Simulation summary

Compound, Symmetry, Theory, Remark, Alloy formation enthalpy from the Pm-3m parent compounds Ca3SbBr3 and Cd3SbBr3 [meV atom⁻¹]
Cd2CaSbBr3, P4/mmm, DFT (r2SCAN), doubtful: the cell and its end members may not have kept one structure, -14.62